First-principles data

[PET-OMAD-S+D3(BJ) (machine-learned potential)] BiI2Br (space group P1): bulk elastic modulus = 16 GPa
[MACE-MPA-0 (machine-learned potential)] La4Pd3PtSi4 (space group C2): bulk elastic modulus = 78 GPa
[PET-MAD-S 1.6 (machine-learned potential)] Rh4Sc4Y5 (space group #87): bulk elastic modulus = 70 GPa
[DFT (PBEsol)] In2CS (space group #115): bulk elastic modulus = 86 GPa
[DFT (r2SCAN)] Zn4FeSc5 (space group #123): bulk elastic modulus = 89 GPa
[DFT (PBEsol)] Ni2Pt4Fe3 (space group #12): bulk elastic modulus = 235 GPa
[hybrid DFT (HSE06)] ZrTiNbSb (space group I4/mmm): bulk elastic modulus = 135 GPa
[MACE-MPA-0 (machine-learned potential)] Hf2PtNiSi2 (space group R3m): bulk elastic modulus = 169 GPa
[DFT (PBEsol)] RhCoMgCa2 (space group #15): bulk elastic modulus = 62 GPa
[DFT (PBEsol)] SrAg5Se4 (space group Immm): bulk elastic modulus = 61 GPa
[SevenNet-l3i5 (machine-learned potential)] Ga2Co3Ge2 (space group #71): bulk elastic modulus = 135 GPa
[DFT (PBEsol)] Cu6Pd5Fe (space group #71): bulk elastic modulus = 182 GPa
[PET-OMat-S (machine-learned potential)] Ga4Mn3 (space group #166): bulk elastic modulus = 67 GPa
[PET-OMat-S (machine-learned potential)] Mg4Au3Ga (space group P4/mmm): bulk elastic modulus = 70 GPa
[PET-MAD-S 1.6 (machine-learned potential)] AgTeCl6 (space group #225): bulk elastic modulus = 33 GPa
[MACE-MPA-0 (machine-learned potential)] CaNb2O6 (space group C2/m): bulk elastic modulus = 90 GPa